crystal  space group  system  functional  remark  formation energy [eV]
TiPt3SSe7  Cm  neutral Pt vacancy (site 1 of 3), 24-atom cell, from the pure elements  rVV10  doubtful: it relaxed to a cell whose proportions differ from the given one's by over 8%  2.78
W4Mo3CrC8  Amm2  neutral Mo monovacancy (site 2 of 3), supercell size: 32 atoms, reference: pure elements  r2SCAN  -  6.07
Zn6S3Se2Te  P3m1  neutral S monovacancy (site 2 of 3), supercell size: 36 atoms, reference: pure elements  PBEsol  -  3.60
Ca8BiSb5  I-4  neutral Ca interstitial, supercell size: 28 atoms, reference: pure elements  r2SCAN  -  0.22
MgIr2Sn2  Pmmn  neutral Mg monovacancy, supercell size: 30 atoms, reference: pure elements  HSE06  doubtful: it includes the strain energy of another functional's geometry  2.63
In2AlPAs2  P3m1  neutral P monovacancy (next to 3 Al and 1 In), supercell size: 48 atoms, reference: pure elements  r²SCAN+D3(BJ)-ATM  -  3.50
YAu3Ga2  P-1  neutral Ga vacancy (next to 5 Au), 24-atom cell, from the pure elements  LDA  doubtful: it includes the strain energy of another functional's geometry  1.62
InGa5P3As3  Pmm2  neutral O interstitial, 24-atom cell, from the pure elements  r²SCAN+rVV10  doubtful: it includes the strain energy of another functional's geometry  -1.54
AuCu7Sn8  P2/m  neutral H interstitial defect, supercell size: 32 atoms, reference: pure elements  MS-B86bl  doubtful: it includes the strain energy of another functional's geometry  1.03
HfZr5N6  P-6m2  neutral N monovacancy (site 1 of 3), supercell size: 48 atoms, reference: pure elements  r2SCAN  -  3.69
Ba2LaCu5S6  C2/m  neutral S monovacancy (3-fold site), supercell size: 42 atoms, reference: pure elements  HSE06  doubtful: it includes the strain energy of another functional's geometry  3.34
HfPt3S3Se5  Cm  neutral Pt vacancy (site 2 of 3), 24-atom cell, from the pure elements  rev-vdW-DF2  doubtful: it includes the strain energy of another functional's geometry  3.33
GaAl5As2Sb4  P3m1  neutral As-on-Sb antisite (site 4 of 4), 48-atom cell, from the pure elements  HSE06  doubtful: it includes the strain energy of another functional's geometry  -0.64
Ti6TaAlC4  P-6m2  neutral Ti monovacancy (site 2 of 3), supercell size: 48 atoms, reference: pure elements  HSE06  doubtful: it includes the strain energy of another functional's geometry  5.43
CdSnSiO5  C2/c  neutral Si vacancy, 48-atom cell, from the pure elements  r²SCAN+rVV10  -  13.48
Nb2AlSb3  P-4m2  neutral Al-on-Sb antisite (8-fold site), 24-atom cell, from the pure elements  OFR2  doubtful: it includes the strain energy of another functional's geometry  0.05